Computed values

According to optB88-vdW, a Hf-on-Zr substitution in ZrNb2 (space group Fd-3m, #227) (doped with 25% hafnium) has a D(E) averaged from about 0.4 eV below to about 0.4 eV above EF of 1.513 states/eV per atom.